Computed values

| Crystal | Symmetry | System | Functional | Remark | Formation energy at the VBM for charge state +2 [eV] | Formation energy at the VBM for charge state 0 [eV] | Formation energy at the VBM for charge state -1 [eV] | Formation energy at the VBM for charge state -2 [eV] |
|---|---|---|---|---|---|---|---|---|
| Ta₂MgBa₃O₉ | #164 | barium-site vacancy, 2d site at (1/3, 2/3, 0.34), at the chemical potential limit minimizing the defect formation energy | r2SCAN with HSE06 band edges | further charges may be stable | 3.31 | 4.17 | 4.37 | 5.25 |